DFT results

amorphous SiO2 with 4.1 OH per nm², reaction [C4H10O3P]* + Mo(CO)6 → [C4H10O3P]Mo(CO)5* + CO at a full inhibitor layer of butylphosphonic acid (bound by BuPO3H2 + OH* → PC4H10O3* + H2O; 3.4 per nm²), 1.45 nm² cell by ωB97M-V//r2SCAN+rVV10 (remark: not checked against measurements; an unconfirmed saddle; one patch of a glass that a learned potential made; the slab has a lower form) → TS energy relative to separated reactants 0.48 eV, Ea from the adsorbed state 1.37 eV